DFT results

compound & system & method & remark & result \\
\hline
gaseous GeBr3I & name: tribromoiodogermane & r2SCAN-D4//ωB97X-D3(BJ) & not checked against measurements; probably a little low, as the bonds to iodine come out too short & vertical electron affinity 1.59 eV; anion vertical detachment energy 3.33 eV \\
beta-Ga$_{2}$O$_{3}$ & vacancy–C defect pair (V$_{O}$–C$_{O}$), charge 0, on the Ga site with 4 O at 1.84 to 1.87 Å, the O site with 3 Ga at 1.84 to 1.94 Å and the O site with 4 Ga at 1.87 to 2.07 Å & r²SCAN & such values missed their lab check, which had only other elements & initial-state Ga 2p binding-energy shift from the perfect crystal (one atom 2.3 Å from the defect's centre) 0.89 eV; initial-state Ga 2p binding-energy shift from the perfect crystal (mean over 2 atoms 2.5 Å from the defect's centre) -0.23 eV; initial-state Ga 2p binding-energy shift from the perfect crystal (one atom 4.2 Å from the defect's centre) -0.52 eV; initial-state Ga 2p binding-energy shift from the perfect crystal (one atom 4.5 Å from the defect's centre) -0.53 eV; initial-state Ga 2p binding-energy shift from the perfect crystal (one atom 5.0 Å from the defect's centre) 0.54 eV \\